HSE06@PBE gives Zn2SnSiN4 [No. 7] a theoretical energy gap of 2.7 eV.
DFT (r2SCAN) predicts that Ta2NbP3(10-10) surface [No. 189] (film thickness 9.9 Å) has a theoretical energy gap of 0.0 eV.